First-principles data

Task: estimate the PET-OMAD-S+D3(BJ) (machine-learned potential) result for B5P2As2Sb in I-4m2.
Answer: lowest optical phonon at the zone centre (negative if imaginary) 109.0 cm⁻¹

Task: estimate the PET-OMat-S (machine-learned potential) result for a 2D slab of cobalt ditelluride.
Answer: lowest optical phonon at the zone centre (negative if imaginary) 113.5 cm⁻¹

Task: estimate the SevenNet-0 (machine-learned potential) result for ordered AlP0.4As0.4Sb0.2 in R3m.
Answer: lowest optical phonon at the zone centre (negative if imaginary) 47.21 cm⁻¹

Task: estimate the MACE-MPA-0 (machine-learned potential) result for AuAsO2 in R-3m.
Answer: lowest optical phonon at the zone centre (negative if imaginary) -161.6 cm⁻¹

Q: What does PET-OMat-S (machine-learned potential) give for Cd3Cu3P4 in P-42m?
A: The lowest optical phonon at the zone centre (negative if imaginary) is 37.08 cm⁻¹.

Q: What does LDA give for ordered Ba0.5Sr0.5Hf0.5Ti0.5O3 in Pmm2 ((001)-plane biaxial strain: -3%)?
A: The lowest optical phonon at the zone centre (negative if imaginary) is -55.72 cm⁻¹, the mean electronic relative permittivity is 5.077 and the long-wavelength refractive index (mean over directions) is 2.253.

Task: estimate the MACE-MPA-0 (machine-learned potential) result for Ta2MoSi6 in I4/mmm.
Answer: lowest optical phonon at the zone centre (negative if imaginary) 92.91 cm⁻¹

Q: What does PET-OMat-S (machine-learned potential) give for CrV4TaO12 in Cmmm?
A: The lowest optical phonon at the zone centre (negative if imaginary) is -25.13 cm⁻¹.

Q: What does PET-OMat-S (machine-learned potential) give for copper gallium oxide in Pna21?
A: The lowest optical phonon at the zone centre (negative if imaginary) is 64.24 cm⁻¹.

Q: What does PET-OMat-S+D3(BJ) (machine-learned potential) give for cadmium telluride (+3.6% uniaxial deformation along [001])?
A: The lowest optical phonon at the zone centre (negative if imaginary) is 137.9 cm⁻¹.

Q: What does PBEsol give for Cs2PdC2 in P-3m1?
A: The lowest optical phonon at the zone centre (negative if imaginary) is 26.11 cm⁻¹, the mean electronic relative permittivity is 5.462 and the long-wavelength refractive index (mean over directions) is 2.337.

Task: estimate the GFN1-xTB (tight binding) result for MoSi3C4 in P3m1.
Answer: lowest optical phonon at the zone centre (negative if imaginary) 87.24 cm⁻¹

Q: What does SevenNet-l3i5 (machine-learned potential) give for PdNi5 in P-6m2?
A: The lowest optical phonon at the zone centre (negative if imaginary) is 59.99 cm⁻¹.

Task: estimate the optB88-vdW result for ordered In0.5Ga0.5P0.5As0.5 in P3m1.
Answer: lowest optical phonon at the zone centre (negative if imaginary) 52.61 cm⁻¹

Q: What does PBEsol give for BaCl2 in P-62m (-1% uniaxial strain along [0001])?
A: The lowest optical phonon at the zone centre (negative if imaginary) is 46.05 cm⁻¹ and the mean electronic relative permittivity is 3.403.

Q: What does PBE give for zinc-blende ZnS in F-43m (-1.5% biaxial strain in the (001) plane)?
A: The lowest optical phonon at the zone centre (negative if imaginary) is 267.2 cm⁻¹.

Q: What does PBE give for L12 LaPd3?
A: The lowest optical phonon at the zone centre (negative if imaginary) is 91.61 cm⁻¹.

Task: estimate the LDA result for Ga2AlAs2Sb in P3m1.
Answer: lowest optical phonon at the zone centre (negative if imaginary) 48.08 cm⁻¹

Task: estimate the CHGNet 0.3.0 (machine-learned potential) result for a 2D slab of carbon (ε_biax = +2.4% in plane).
Answer: lowest optical phonon at the zone centre (negative if imaginary) 516.0 cm⁻¹

Q: What does PBE give for Y2PtZn in P4/mmm (+1% biaxial strain in the (001) plane)?
A: The lowest optical phonon at the zone centre (negative if imaginary) is 78.67 cm⁻¹.

Q: What does PBE give for SiTi in Fm-3m (-1.5% biaxial strain in the (001) plane, other dimensions held)?
A: The lowest optical phonon at the zone centre (negative if imaginary) is 394.9 cm⁻¹.

Q: What does SevenNet-0 (machine-learned potential) give for Hg3SSeTe in P3m1?
A: The lowest optical phonon at the zone centre (negative if imaginary) is 16.58 cm⁻¹.

Task: estimate the PBEsol result for ordered In0.4Al0.6P in Imm2 (biaxially strained by +2% in the (100) plane, cell otherwise fixed).
Answer: lowest optical phonon at the zone centre (negative if imaginary) 63.70 cm⁻¹

Task: estimate the PBE+D3(BJ) result for TiCl4 in P2/c.
Answer: lowest optical phonon at the zone centre (negative if imaginary) 46.32 cm⁻¹, mean electronic relative permittivity 3.982 and long-wavelength refractive index (mean over directions) 1.995